Calculated properties

At the optPBE-vdW level, hexagonal zirconium monoxide (P-62m) shows a lowest Γ-point phonon frequency excluding acoustic modes (imaginary reported as negative) of 180.1 cm^-1.

At the PBEsol level, CdHgS2 (R3m) (4.5 GPa) shows a lowest Γ-point phonon frequency excluding acoustic modes (imaginary reported as negative) of 15.30 cm^-1.

At the MACE-MPA-0 (machine-learned potential) level, K2TlAsCl6 (R3) ((11-20) plane strained biaxially by +0.8%) shows a lowest Γ-point phonon frequency excluding acoustic modes (imaginary reported as negative) of 31.12 cm^-1.

According to LDA, Ba2In3Ge (R-3m) has a lowest Γ-point phonon frequency excluding acoustic modes (imaginary reported as negative) of 51.29 cm^-1.

According to PET-OMAD-S (machine-learned potential), Ge3Sn6C (R3m) (6 GPa) has a lowest Γ-point phonon frequency excluding acoustic modes (imaginary reported as negative) of 12.60 cm^-1.

According to r2SCAN, Sn3Pb5O12 (P1) (+0.5% biaxial strain in the (001) plane) has a lowest Γ-point phonon frequency excluding acoustic modes (imaginary reported as negative) of 43.81 cm^-1.

According to HISS+SOC, Li5Pt (P-62m) has a lowest Γ-point phonon frequency excluding acoustic modes (imaginary reported as negative) of 128.3 cm^-1.

According to PET-MAD-S 1.6 (machine-learned potential), W2Al (I4/mcm) has a lowest Γ-point phonon frequency excluding acoustic modes (imaginary reported as negative) of 101.2 cm^-1.

At the r2SCAN+D3(BJ) level, aluminum niobate (I-4m2) (I-4m2 starting geometry) shows a lowest Γ-point phonon frequency excluding acoustic modes (imaginary reported as negative) of 176.6 cm^-1, an ε_∞ (isotropic average) of 4.537, a long-wavelength refractive index n_∞ averaged over polarisation directions of 2.130 and an optical birefringence (extraordinary minus ordinary) of 0.009.

At the LDA level, zinc tin arsenide (R3m) shows a lowest Γ-point phonon frequency excluding acoustic modes (imaginary reported as negative) of 46.87 cm^-1.

At the PET-OMat-S (machine-learned potential) level, InAlB2P4 (Pm) shows a lowest Γ-point phonon frequency excluding acoustic modes (imaginary reported as negative) of 57.23 cm^-1.

According to HSE06+D3, CH4 (C2/c) (at 8 GPa) has a lowest Γ-point phonon frequency excluding acoustic modes (imaginary reported as negative) of 146.3 cm^-1.